| Crystal | Space group | System | experiment | Method | Remark | Result |
|---|---|---|---|---|---|---|
| SiB38N37 | P3, trigonal | - | - | r2SCAN | the magnetic order is undecided | magnetic moment 0.01 μB/atom |
| Hf3Co34Ga33 intermetallic | P4/m, tetragonal | - | - | r2SCAN | - | formation energy -0.20 eV/atom |
| Be27PoS26 | P3m1, trigonal | - | - | HSE06 | - | theoretical band gap 3.38 eV |
| lead hafnium oxide (PbHfO4) | P2/c, monoclinic | - | - | DD-r2SCANH with spin-orbit coupling | - | theoretical band gap 3.67 eV |
| Bi2CdO4 | C2/m | - | - | HSE06 | - | theoretical least direct gap 3.19 eV |
| Cu2RuSiSe4 | I-42m | (101) surface | - | r2SCAN | perhaps lowered by a distortion | surface energy 0.33 J/m2 |
| Cd2Sn3S8 | R-3m | - | - | HSE06+D3 | - | theoretical band gap 1.66 eV |
| TiO2(B) | C2/m, monoclinic | - | band gap 3.0 eV (TiO2 (B), n-type) | r2SCAN+U+rVV10 | - | theoretical band gap 3.37 eV |
| CsBC7 | Pmmm | - | - | r2SCAN | - | density 2.84 g/cm³; energy above competing phases 0 meV/atom; cohesive energy 6.83 eV/atom; states at Fermi level 0.01 per eV per atom |
| Zr2CoN2Se2 | R-3m, rhombohedral | - | - | r2SCAN | the magnetic order is undecided | largest atomic moment 2.43 μB; magnetisation 0.00 T |
| MgCoGe | P4/nmm | (001) surface, slab: large | - | r2SCAN | - | adsorption energy of C by r2SCAN 3.55 eV; adsorption energy of CH3 by r2SCAN 0.70 eV; adsorption energy of C less that of CH3 by r2SCAN 2.85 eV |
| sodium zinc arsenide (NaZnAs) | P4/nmm, tetragonal | - | - | HSE06 | - | theoretical band gap 1.15 eV |